DFT results

compound  symmetry  system  functional  remark  result
tetragonal SrTiNiAs₂  I4̄m2, no. 119  in the SrVNiAs₂ lattice  r2SCAN meta-GGA  -  density of states within about 0.2 eV of the Fermi energy 0.172 states/eV per atom
rhombohedral Ti₄FeC₂N₃  R3m, no. 160  -  revTPSS  -  density of states within about 0.2 eV of the Fermi energy 0.197 states/eV per atom
trigonal Ti₂TaV₃C₄  P3̄m1, no. 164  external pressure of 4 GPa  DFT (PBEsol)  -  density of states within about 0.2 eV of the Fermi energy 0.535 states/eV per atom; spin polarization near the Fermi level 4.44 %; maximum spin magnetic moment on a single atom 0.484 μB
tetragonal Ru₃CoAl₄  I4/mmm, no. 139  +0.5% (110) biaxial strain  DFT (PBEsol)  -  density of states within about 0.2 eV of the Fermi energy 0.667 states/eV per atom; E_strain 0.658 meV per atom; average in-plane stress (σxx + σyy)/2 (tensile > 0) 1.793 GPa
cubic IrSn₂  Fm3̄m, no. 225  -  DFT (PBEsol)  -  density of states within about 0.2 eV of the Fermi energy 0.433 states/eV per atom; ⟨vF⟩ 7.653 10⁵ m/s
tetragonal CaIr₂Sn₇  I4/mmm, no. 139  -  r2SCAN meta-GGA  -  density of states within about 0.2 eV of the Fermi energy 0.370 states/eV per atom; shear modulus (VRH average) 26.84 GPa; Young's modulus (Voigt–Reuss–Hill average) 72.56 GPa; elastic tensor component C11 129.7 GPa; elastic tensor component C12 71.00 GPa; elastic tensor component C13 57.03 GPa
monoclinic Ag₃Cu₅  P2/m, no. 10  +1.5% (001) biaxial strain  HSE06 hybrid DFT  doubtful: the k-mesh, or the interpolation on it, may be too coarse  density of states within about 0.2 eV of the Fermi energy 0.216 states/eV per atom
monoclinic Nb₂BiS₆  C2/m, no. 12  -1.5% (001) biaxial strain  r2SCAN meta-GGA  -  density of states within about 0.2 eV of the Fermi energy 0.155 states/eV per atom; E_strain 4.704 meV per atom; average in-plane stress (σxx + σyy)/2 (tensile > 0) -2.110 GPa
orthorhombic MnB₄  Immm, no. 71  strained +1.5% in shear between [001] and [100]  v2-sregTM  -  density of states within about 0.2 eV of the Fermi energy 0.117 states/eV per atom; spin polarization near the Fermi level -21.45 %; maximum spin magnetic moment on a single atom 0.620 μB
tetragonal V₅Mn₄Cu  P4/mmm, no. 123  in the Ti₅Mn₄Cu lattice  vdW-DF-cx  -  density of states within about 0.2 eV of the Fermi energy 0.673 states/eV per atom
Co3Ni3Cu  Cm  on the lattice of Co3Pt3Cu  r2SCAN meta-GGA  -  density of states within about 0.2 eV of the Fermi energy 0.941 states/eV per atom; spin polarization near the Fermi level -68.08 %; maximum spin magnetic moment on a single atom 2.146 μB
trigonal PtAg₂CuIn₂  P3m1, no. 156  -  DFT-LDA  -  density of states within about 0.2 eV of the Fermi energy 0.254 states/eV per atom
tetragonal PtNi₂Ga  I4̄m2, no. 119  -  MS-PBEl  -  density of states within about 0.2 eV of the Fermi energy 1.306 states/eV per atom; ⟨vF⟩ 2.178 10⁵ m/s
TiAl3-type TaPd₃  -  external pressure of 5 GPa  DFT-LDA  -  density of states within about 0.2 eV of the Fermi energy 0.365 states/eV per atom; ⟨vF⟩ 5.289 10⁵ m/s
orthorhombic Ag₅Pd₃Al  Imm2, no. 44  -  r2SCAN meta-GGA  -  density of states within about 0.2 eV of the Fermi energy 0.276 states/eV per atom
triclinic PdGaCl₆  P1̄, no. 2  -  r2SCAN meta-GGA  doubtful: the average over energy may be far from the value at the Fermi level itself, and can even change the other way  density of states within about 0.2 eV of the Fermi energy 0.632 states/eV per atom